At the PBEsol level, the neutral Ca(i) defect in Ca2SnBiO6 (space group R3) (30-atom cell, μ_i = μ_i(pure element)) shows a formation energy of -3.08 eV.
According to r²SCAN+D4, a neutral Zn-on-Ga antisite (next to 2 N) in Zn3Ga2Si3N8 (space group Cmm2) (32-atom cell, from the pure elements) (remark: doubtful) has a formation energy of 1.34 eV.
According to N12, the neutral Vac(Sn) defect (site 1 of 3) in Sn3Si4C3 (space group Cm) (30-atom cell, μ_i = μ_i(pure element)) (remark: doubtful: it includes the strain energy of another functional's geometry) has a formation energy of -0.81 eV.
At the PET-OMat-S (machine-learned potential) level, the neutral Sc(La) defect in LaScCu4 (space group P6/mmm) (24-atom cell, μ_i = μ_i(pure element)) shows a formation energy of 0.63 eV.
At the PBEsol level, the neutral N(C) defect (next to 3 Ti and 3 W) in Ti4WC4N (space group R-3m) (40-atom cell, μ_i = μ_i(pure element)) shows a formation energy of -1.39 eV.
According to r²SCAN+D3(BJ), the neutral Vac(Se) defect (site 1 of 4) in ordered Hf0.75Zr0.25S0.5Se1.5 (space group Cm) (36-atom cell, μ_i = μ_i(pure element)) has a formation energy of 3.64 eV.
At the r2SCAN level, the neutral Vac(B) defect (site 3 of 3) in chromium diboride (space group P6_3/mmc) (supercell size: 48 atoms, chemical potential limit: B-rich) (remark: doubtful: the cells may be in different spin or electronic states, so their differences needn't come from the stated change) shows a formation energy of 2.59 eV.
At the r²SCAN+SOC level, the neutral Vac(C) defect (site 1 of 2) in Zr4AlC3 (space group P6_3/mmc) (48-atom cell, μ_i = μ_i(pure element)) shows a formation energy of 2.02 eV.
According to PBEsol, the neutral S(i) defect in Zr3S (space group P1) (supercell size: 32 atoms, chemical potential limit: S-rich) has a formation energy of -0.67 eV.
According to PBEsol, a neutral Te-on-Zn antisite (next to 2 Se and 2 Te) in Zn4SSeTe2 (space group Pmm2) (32-atom cell, from the pure elements) has a formation energy of 3.23 eV.
According to r2SCAN, the neutral H(i) defect in calcium fluoride (space group P-62m) (supercell size: 27 atoms, chemical potential limit: F-rich) has a formation energy of 3.11 eV.
According to r2SCAN, a neutral Ga-on-Sb antisite in Ga2AlPSb2 (space group I-4m2) (30-atom cell, from the pure elements) has a formation energy of 1.77 eV.
At the r²SCAN+D3(BJ)-ATM+SOC level, the neutral Zr(Sb) defect (5-fold site) in ZrInSb2 (space group Amm2) (24-atom cell, μ_i = μ_i(pure element)) (remark: doubtful: it includes the strain energy of another functional's geometry) shows a formation energy of 1.96 eV.
At the r²SCAN+rVV10 level, the neutral Vac(Sb) defect in Sc3Sb2S (space group P-3m1) (24-atom cell, μ_i = μ_i(pure element)) (remark: doubtful: it includes the strain energy of another functional's geometry) shows a formation energy of 3.19 eV.
According to PET-OMat-S (machine-learned potential), the neutral Ru(V) defect in VRu3Si2 (space group P4/mmm) (24-atom cell, μ_i = μ_i(pure element)) has a formation energy of 0.99 eV.
At the LDA level, the neutral Ge(Te) defect in a sheet of germanium telluride (supercell size: 32 atoms, chemical potential limit: Te-rich) (remark: doubtful: it includes the strain energy of another functional's geometry) shows a formation energy of 1.18 eV.